Simulation summary

Task: estimate the r2SCAN+rVV10//rev-vdW-DF2 result for the reaction Ir(EtCp)(chd)* → Ir(cyclo[CH2CHCHCHCHCH])(EtCp)* + H* on Ir(211) (chd: 1,3-cyclohexadiene) (remark: the same calculation in rev-vdW-DF2 missed its lab check; an adsorbate's ring lies on the surface, and has nearly left its metal; DFT didn't follow the whole path).
Answer: activation barrier from the adsorbed reactant 0.15 eV

Task: estimate the rev-vdW-DF2 result for CH<sub>3</sub>OH* dissociation to CH<sub>2</sub>OH* + H* at the (100) surface of rhodium (remark: this method missed its lab check).
Answer: activation barrier from the adsorbed reactant 0.48 eV and energy of the transition state relative to the gas-phase reactant -0.19 eV

Q: What does optB88-vdW//rev-vdW-DF2 give for the elementary step CH<sub>3</sub>CH<sub>2</sub>I* → CH<sub>3</sub>CHI* + H* on Cl-covered Ru(0001) with 5.9 preadsorbed Cl atoms per nm² (simulation cell of 1.02 nm² in the surface plane) (remark: the same calculation in rev-vdW-DF2 missed its lab check on clean surfaces' barriers; the barrier may be too high, as the path starts above the reactants' lowest state)?
A: The activation barrier from the adsorbed reactant is 1.06 eV and the reverse activation barrier from the separately adsorbed products is 0.65 eV.

Task: estimate the rev-vdW-DF2 result for the reaction Co(Me-amd)2* → Co(Me-amd)* + Me-amd* on Co/Si-terminated CoSi(100) precovered with 14.1 Si per nm² (1.56 nm² cell, Me-amd: N,N'-dimethylacetamidinate) (remark: this method missed its lab check on clean surfaces' barriers; the surface itself rearranges; the barrier may be far too high, as the path may not begin at the reactant's lowest pose; the saddle is mainly another motion than the bond's breaking; DFT didn't follow the whole path).
Answer: activation barrier from the adsorbed reactant 1.17 eV

Q: What does RPBE//rev-vdW-DF2 give for SiH<sub>2</sub>Cl<sub>2</sub>* → SiHCl<sub>2</sub>* + H* on Si-terminated C54-TiSi<sub>2</sub>(111) with preadsorbed CH<sub>3</sub>CH(CH<sub>3</sub>)O at 4.4 nm⁻² (simulation cell of 1.36 nm² in the surface plane) (remark: the surface itself rearranges; the layer rearranges into a lower form than its reference; an adsorbed state may be short-lived; the layer has a lower arrangement that the search missed; counts from the reactant's rearranged layer; the top may be too high, as its layer is in a higher form than the reactant's; the search may have missed a lower arrangement of the layer; getting through the layer probably has a higher barrier; the reactant is unbound in this method, so this means little)?
A: The activation barrier from the adsorbed reactant is 2.19 eV.

Task: estimate the optB88-vdW//rev-vdW-DF2 result for NH<sub>3</sub>* → NH<sub>2</sub>* + H* on Mo(110) precovered with 3.6 PF<sub>3</sub>/nm² (simulation cell of 1.12 nm² in the surface plane) (remark: the same calculation in rev-vdW-DF2 missed its lab check on clean surfaces' barriers).
Answer: activation barrier from the adsorbed reactant 0.92 eV, reverse activation barrier from the separately adsorbed products 1.53 eV and energy of the transition state less that on the clean surface, both relative to the gas -0.24 eV

Task: estimate the RPBE//rev-vdW-DF2 result for the reaction CHCHCHCHCH* → CHCHCH* + C2H2* on Al-terminated NiAl(100).
Answer: activation barrier from the adsorbed reactant 0.70 eV

Task: estimate the RPBE//rev-vdW-DF2 result for AlHI(ads) → AlH(ads) + I(ads) on Al-terminated D023-ZrAl<sub>3</sub>(110).
Answer: activation barrier from the adsorbed reactant 0.12 eV

Task: estimate the r2SCAN+rVV10//rev-vdW-DF2 result for the reaction AlCpI2* → AlI2* + (Cp)* on Al-terminated Ni2Al3(10-11) (remark: the same calculation in rev-vdW-DF2 missed its lab check; an adsorbate's ring lies on the surface, and has nearly left its metal).
Answer: activation barrier from the adsorbed reactant 0.45 eV

Task: estimate the r2SCAN+rVV10//rev-vdW-DF2 result for the reaction Ru(acac)2(CO)2* → Ru(CH3C(O)CC(CH3)O)(acac)(CO)2* + H* on Al-terminated RuAl(100) (acac: acetylacetonate) (remark: the same calculation in rev-vdW-DF2 missed its lab check; the barrier may be far too high, as the path may not begin at the reactant's lowest pose).
Answer: activation barrier from the adsorbed reactant 1.38 eV

Task: estimate the optB88-vdW//rev-vdW-DF2 result for MoO<sub>2</sub>Br<sub>2</sub>* dissociation to MoOBr<sub>2</sub>* + O* over Si-precovered, Si-terminated tetragonal MoSi<sub>2</sub>(112) (16.9 adatoms/nm²) (simulation cell of 1.24 nm² in the surface plane) (remark: the same calculation in rev-vdW-DF2 missed its lab check on clean surfaces' barriers; the surface itself rearranges; the layer rearranges into a lower form than its reference; the layer has a lower arrangement that the search missed; the barrier may be too high, as the path starts above the reactants' lowest state; counts from the reactant's rearranged layer; the top may be too high, as its layer is in a higher form than the reactant's).
Answer: activation barrier from the adsorbed reactant 0.54 eV

Q: What does RPBE//rev-vdW-DF2 give for the decomposition of chemisorbed or physisorbed CH<sub>3</sub>CH(CH<sub>2</sub>)NCCH<sub>3</sub> to surface-bound CH<sub>3</sub>C(CH<sub>2</sub>)NCCH<sub>3</sub> and H on Co/Si-terminated CoSi<sub>2</sub>(110)?
A: The activation barrier from the adsorbed reactant is 1.15 eV.

Q: What does rev-vdW-DF2 give for the reaction Cu(C2H4)* → Cu* + C2H4* on Al/Cu-terminated η2-CuAl(001) (axes b < c < a) (remark: this method missed its lab check)?
A: The activation barrier from the adsorbed reactant is 0.60 eV.

Q: What does r2SCAN+rVV10//rev-vdW-DF2 give for the reaction Hf(CH3O)(MeCp)2(NH)* → Hf(CH3O)(MeCp)2N* + H* on Hf/N-terminated HfN(100) (remark: the same calculation in rev-vdW-DF2 missed its lab check)?
A: The activation barrier from the adsorbed reactant is 1.50 eV.

Task: estimate the optB88-vdW//rev-vdW-DF2 result for the reaction Mo(CO)5* → Mo(CO)4* + CO* on Si-terminated Mo5Si3(110) (remark: the same calculation in rev-vdW-DF2 missed its lab check; a ligand is bound by another atom than usual).
Answer: activation barrier from the adsorbed reactant 0.69 eV

Task: estimate the RPBE//rev-vdW-DF2 result for the splitting of adsorbed SiBr<sub>3</sub> into adsorbed SiBr<sub>2</sub> and one bromine adatom on the silicon-terminated (210) face of HfSi (axis lengths b < c < a).
Answer: activation barrier from the adsorbed reactant 0.05 eV